Computed values

| Compound | Space group | System | Method | Remark | Ionization energy [eV] |
|---|---|---|---|---|---|
| tetragonal Cs2SnBr4I2 | #139 | (100) facet, slab thickness = 15.9 Å | HSE06 | - | 7.0 |
| tetragonal BaZnTiSe4 | #125 | (100) facet, slab thickness = 16.3 Å | vdW-DF-cx | - | 5.8 |
| monoclinic La3NPSb | #11 | (110) facet, slab thickness = 11.5 Å | r2SCAN+SOC | - | 3.5 |
| Cr2Ag2SbS6 | C2/m | (010) surface, 5.4 Å film | r2SCAN | - | 5.4 |
| magnesium bismuthide | - | (0001)-cut slab, ≈14 Å thick, Bi → Sb substitution at the outermost Bi sites | r2SCAN | - | 5.6 |
| ZrSnSe4 | - | sheet | LDA | doubtful | 5.6 |
| SrTiN2 | P4/nmm | (100) surface, 13.5 Å film | HSE06 | - | 3.9 |
| orthorhombic Y2HfO5 | #63 | (001) facet, slab thickness = 16.1 Å | PBEsol | - | 4.4 |
| Pt2SSe3 | - | nanosheet | HISS | doubtful | 6.7 |
| rhombohedral BaLaNO | #160 | (11-20) facet, slab thickness = 9.4 Å | r2SCAN | - | 2.2 |
| rhombohedral LiSn3BiTe5 | #160 | (11-20) facet, slab thickness = 8.8 Å | rev-vdW-DF2 | - | 4.8 |
| MgHN | Ama2 | (110) surface, 7.0 Å film | rev-vdW-DF2 | - | 4.7 |
| tetragonal InGa4P5 | #119 | (100) facet, slab thickness = 7.8 Å | HSE06 | - | 5.7 |
| Ga2SSeTe | Cm | (010) surface, 3.9 Å film | PBEsol | - | 5.5 |
| monoclinic Bi3GaO6 | #14 | (001) facet, slab thickness = 8.1 Å | r2SCAN | - | 5.5 |
| orthorhombic bismuth oxide | #60 | (010) facet, slab thickness = 5.2 Å | PBEsol | - | 5.0 |
| Si2GeSn | Fmm2 | (010) surface, 4.8 Å film, hydrogen-capped | PBEsol | - | 4.8 |
| Cd2HgTe3 | - | (100)-cut slab, t_film ≈ 14 Å, surface ∥ parent {11-20}_hex, S replacing the outermost Te | HISS | - | 6.2 |
| orthorhombic AgHS | #40 | (110) facet, slab thickness = 6.5 Å | LDA | - | 5.6 |
| low-temperature orthorhombic sodium cyanide | #59 | (001) facet, slab thickness = 19.4 Å | LDA | - | 7.3 |
| orthorhombic HfSnS3Se | #44 | (110) facet, slab thickness = 10.4 Å | HSE06 | - | 6.6 |
| monoclinic TlCuTiTe3 | #11 | (010) facet, slab thickness = 3.9 Å | PBEsol | - | 5.3 |
| trigonal CsScCdBr6 | #149 | (11-20) facet, slab thickness = 3.5 Å | PBEsol | - | 6.4 |
| tetragonal germanium | #136 | (001) facet, H-terminated 10.0 Å slab | PBEsol | - | 5.0 |
| monoclinic GdO2 | #12 | (010) facet, slab thickness = 3.9 Å | LDA+U+SOC | - | 4.9 |
| CaCl2 | P42/mnm | (101) surface, 3.5 Å film | r2SCAN | - | 7.0 |
| PtO2 | Pa-3 | (001) surface, 9.8 Å film | r2SCAN | - | 6.7 |
| rhombohedral InGaNAs | #160 | (11-20) facet, slab thickness = 7.4 Å | LDA | - | 5.0 |
| trigonal SrCaCu2As2 | #164 | (11-20) facet, slab thickness = 8.3 Å | r2SCAN | - | 3.6 |
| triclinic AsNbO4 | #2 | nanosheet, thickness 1 layer | MS-B86bl | - | 6.4 |
| tetragonal BaGeAs2 | #122 | (110) facet, slab thickness = 10.5 Å | r2SCAN+D3(BJ)-ATM | - | 4.2 |
| HfSnPtSe6 | - | neutral Hf-on-Sn antisite in a sheet, 36-atom cell | r2SCAN | - | 6.1 |